Computed values

Crystal	Case	Functional	Remark	Calculated gap between occupied and unoccupied bands of the doped supercell at the sampled k-points [eV]
F-43m InAs containing 5.6×10²⁰ cm⁻³ of N_As defects (3.12% of As sites)	non-SOC calculation, ordered array of charge-neutral dopants, undoped r2SCAN+rVV10 cell parameters	r²SCAN	not checked against measurements; the doped cell's gap is inverted; the doped cell is a semimetal	0.000
2H-MoS2 (P63/mmc) with Os on 4.17% of the Mo sites (7.7×10²⁰ cm⁻³)	bulk layered crystal, periodic array of neutral dopants, at the undoped r2SCAN+rVV10 lattice, site symmetry mm2, no spin-orbit coupling	r2SCAN on r2SCAN+rVV10 geometries	not checked against measurements; other states lie between the host-like edges	0.435